First-principles data

Task: estimate the r²SCAN+rVV10 result for a surface O atom (bonded to 5 La; 3.2 Å below the surface's top heavy atom; one of 4 alike) of hexagonal La2O3(0001) hydroxylated to 10.0 OH groups/nm² (remark: one of several forms of this termination; the surface is metastable, as it has a lower form).
Answer: shortest bond length O-La 2.38 Å and longest bond length O-La 3.06 Å